Within LAK on r²SCAN geometries, diamond (Fd-3m) with Sn on 1.56% of the C sites (2.8×10²¹ cm⁻³) (periodic array of neutral dopants, at the undoped r2SCAN lattice, no spin-orbit coupling) (remark: not checked against measurements) is found to have a mean energy of the Sn p level in the valence band (above the valence band edge) of -0.91 eV, a bottom of the Sn p level in the valence band (above the valence band edge) of -1.32 eV, a top of the Sn p level in the valence band (above the valence band edge) of -0.47 eV, a filling of the Sn p level in the valence band of 100 % and a share on Sn of the Sn p level in the valence band of 27 %.